Calculations on Ru3Co2Ni2 (No. 8) with BEEF-vdW yield a magnetic moment of 0.25 μB/atom.

Calculations on C substituting for N in VNCl4 (P-1) (1 in 6) with r²SCAN+D3(BJ) yield a net spin magnetization integrated over the cell of 1 μB.

Calculations on a neutral Fe vacancy (site 3 of 3) in V2Fe3Pt3 (Pmmm) (32-atom cell) with DFT-PBEsol (remark: doubtful) yield a DOS near E_F (about ±0.4 eV) of 0.775 states/eV per atom, a spin polarization near E_F of -53.56 %, a net spin magnetization integrated over the cell of 12.13 μB and a largest on-site spin moment of 2.538 μB.

Calculations on a (010) film of Ga2PAs (~14 Å thick ({11-20} of the parent hexagonal lattice)) with OFR2 yield an electron affinity (EA) of 4.24 eV.

With DFT-HSE06, we obtain for Sn3Ge3Si2C4 (No. 1) (remark: doubtful: it includes the strain energy of another functional's geometry) an E_mix (ref. Ge3SiC2 and Sn3SiC2, both Cm) of 23.11 meV atom⁻¹.

Calculations on rock-salt InAs with MS-PBEl yield a DOS near E_F (about ±0.4 eV) of 0.550 states/eV per atom.

With r²SCAN+D3(BJ), we obtain for As2OS2 (No. 1) a directionally averaged hole effective mass (harmonic mean) of 0.516 m0.

Calculations on TlCr5Se8 (P-1) with HISS yield a calculated maximum gap around the Fermi energy of 1.111 eV, a calculated HOMO-LUMO energy gap ΔE_HL of 1.111 eV and a largest on-site spin moment of 3.197 μB.

With DFT-r2SCAN, we obtain for the (11-20) surface of TiNb3CN3 (R3m) (4.6 Å film) (remark: doubtful: it includes the strain energy of another functional's geometry) a surface energy of 2.79 J/m2.

With DFT-HSE06, we obtain for HgZn3STe3(11-20) surface (No. 156) (film thickness 6.4 Å) an electron affinity (EA) of 3.40 eV.

Calculations on the (11-20) surface of Ni3N (P6322) (4.5 Å film) with DFT-r2SCAN yield a calculated E_g of 0.00 eV.

With DFT-HSE06, we obtain for a Ru_Ga center in zinc-blende GaN (No. 216) (1-in-16 replacement) (remark: doubtful: it includes the strain energy of another functional's geometry) a substitution energy E_sub of 4.63 eV.

Calculations on PdAgO2(001) surface (No. 10) (film thickness 19.6 Å) with MS0 yield a WF of 5.36 eV.

Calculations on CaYPt2 (No. 123) with DFT-HSE06 (remark: doubtful: it includes the strain energy of another functional's geometry) yield an E_form of -1.16 eV atom⁻¹.

With DFT (LDA), we obtain for a Fe_Ni center in Ir2CoNiAl4 (No. 123) (1-in-4 replacement) a DOS near E_F (about ±0.4 eV) of 0.426 states/eV per atom, a net spin magnetization integrated over the cell of 0.003 μB and a largest on-site spin moment of 0.002 μB.

With DFT-r2SCAN, we obtain for a neutral Te_Hg center (site 1 of 2) in CuHg2GaTe4 (No. 82) (32-atom cell, μ_i = μ_i(pure element)) (remark: doubtful) an E_form of 1.68 eV.